At the PBEsol level, neutral W_Ti (14-fold site) in intermetallic Ti2V5W5 [P3m1] (36-atom supercell, referenced to the pure elements) shows an energy of formation of -0.22 eV.

At the PET-MAD-S 1.6 (machine-learned potential) level, neutral V_N (site 4 of 4) in Zr8CN7 [P4/mmm] (32-atom supercell, referenced to the pure elements) shows an energy of formation of 2.98 eV.

According to PBEsol, neutral V_Ta in intermetallic Ta2Pd9Au [P4/mmm] (24-atom supercell, referenced to the pure elements) (remark: doubtful) has an energy of formation of 3.55 eV.

According to MACE-MPA-0 (machine-learned potential), a neutral La vacancy (next to 1 Al and 6 Sn) in La4AlSn3 [Pmm2] (32-atom cell, from the pure elements) has an energy of formation of 2.53 eV.

According to r2SCAN, neutral Cu_Pt in intermetallic PtPd6Cu [P4/mmm] (32-atom supercell, referenced to the pure elements) has an energy of formation of -0.25 eV.

According to r2SCAN+SOC, a neutral Ti-on-Pd antisite (14-fold site) in Ti3Pd4 [R-3] (28-atom cell, Pd-rich) has an energy of formation of 2.36 eV.

At the r2SCAN level, a neutral W vacancy (site 2 of 2) in NbW4MoC6 [P-6m2] (48-atom cell, from the pure elements) shows an energy of formation of 5.96 eV.

At the HSE06 level, neutral V_Zn (next to 3 Pd, 4 Pt and 1 Zn) in intermetallic Pt3Pd2Zn4 [P-3m1] (36-atom supercell, referenced to the pure elements) (remark: doubtful: it includes the strain energy of another functional's geometry) shows an energy of formation of 2.10 eV.